DFT results

HSE06+D3 gives a 2D sheet of LaHBr$_{2}$ (P6$_{3}$/mmc) (1 layer) a height between the outermost atoms of 3.887 Å and a lattice constant a of 4.097 Å.

r²SCAN predicts that a neutral Zn monovacancy in a sheet of YZnPS (32-atom cell) has a height between the outermost atoms of 9.437 Å, a mean outward shift of the defect site's first shell of neighbours of -0.027 Å and a largest shift of a host atom of 0.134 Å.

r²SCAN gives a neutral Sb vacancy in a sheet of MgSb2F8 (33-atom cell) a height between the outermost atoms of 3.518 Å, a mean outward shift of the defect site's first shell of neighbours of 0.105 Å and a largest shift of a host atom of 1.717 Å.

r²SCAN gives a neutral vanadium-on-Mo antisite in a sheet of MoVS$_{4}$ (36-atom cell) a height between the outermost atoms of 3.042 Å, a mean outward shift of the defect site's first shell of neighbours of -0.048 Å and a largest shift of a host atom of 0.050 Å.

HSE06+D3 gives a sheet of YHBrI (P63mc) (1 layer) a height between the outermost atoms of 4.002 Å and a lattice constant a of 3.903 Å.

HSE predicts that a neutral Pd-on-Cl antisite in a sheet of palladous chloride (36-atom cell) has a height between the outermost atoms of 2.872 Å, a mean outward shift of the defect site's first shell of neighbours of 0.122 Å and a largest shift of a host atom of 0.336 Å.

GGA-PBEsol predicts that a neutral Nb-on-Cr antisite in a sheet of NbCr$_{2}$Se$_{6}$ (27-atom cell) has a height between the outermost atoms of 3.308 Å, a mean outward shift of the defect site's first shell of neighbours of 0.117 Å and a largest shift of a host atom of 0.254 Å.

HSE06+D3 gives a 2D sheet of Mg$_{2}$Al$_{2}$Se$_{3}$Te$_{2}$ (P$\bar{3}$m1) (2 layers) (remark: doubtful: two programs disagree under rVV10) a height between the outermost atoms of 29.44 Å and a mean spacing of the layers of 16.56 Å.